Computed values

formula & system & functional & remark & quadrupole coupling C_Q of ¹¹⁵In [MHz] \\
\hline
InGaZnO$_{4}$ (amorphous, low density, 4.75 g/cm³) & In atom (bonded to 5 O; 3.44 Å from the defect) at interstitial H (charge -1; as a hydroxyl; nearest metals Ga at 2.5 Å, Zn at 2.7 Å, In at 2.8 Å, In at 3.1 Å and In at 3.1 Å) & HSE06 on r2SCAN geometries & such values missed their lab check, which had only other elements; a learned potential made the glass; metals trap two of the electrons, and in HSE06 such forms are almost never as stable as charge +1; includes a lasting rearrangement of the glass & 386 \\